| crystal | system | functional | net Bader charge on Al in the ground state [e] | shift in the QTAIM atomic charge of Al from its value in the defect-free crystal [e] |
|---|---|---|---|---|
| corundum (Al2O3) | interstitial Mo, charge 0, atom: Al with 6 O at 1.82 to 2.04 Å, 4.7 Å from the defect | r2SCAN | 2.50 | -0.01 |